We ran r2SCAN+rVV10 on Cl adsorbed at 15.9 nm⁻² on Ru(0001) bearing a 0.25 ML (2×2) adlayer of hcp-site O (1.01 nm² slab cell) (remark: a rebuilt layer, which a real surface needn't reach; this method missed its lab check on level shifts) and found that its work function change relative to the unmodified surface is 1.07 eV.